Calculated properties

| Crystal | System | Theory | Remark | Shift in adsorption energy vs. the clean surface (positive if weaker) [eV] |
|---|---|---|---|---|
| Zn(C2H5)2 on acac-precovered Mo(110) (2.3 acac/nm²) | 1.75 nm² cell, acac: acetylacetonate | optB88-vdW//rev-vdW-DF2 | the same calculation in rev-vdW-DF2 missed its lab check on clean surfaces; it may split as it lands; an adsorbed state may be short-lived; the layer has a lower arrangement that the search missed; the clean surface's cell may differ in width | 0.50 |
| BH2 on Me-amd-precovered Ru(0001) (3.1 Me-amd/nm²) | 1.59 nm² cell, Me-amd: N,N'-dimethylacetamidinate | RPBE//rev-vdW-DF2 | the same calculation in rev-vdW-DF2 missed its lab check on clean surfaces; the clean surface's cell may differ in width | 0.42 |
| CHOH adsorbed on Rh(211) precovered with 2.8 CH2CHCH2 per nm² | 1.07 nm² cell | r2SCAN+rVV10//rev-vdW-DF2 | the same calculation in rev-vdW-DF2 missed its lab check on clean surfaces; an adsorbed state may be short-lived; the slab's lower magnetic state isn't used | 0.42 |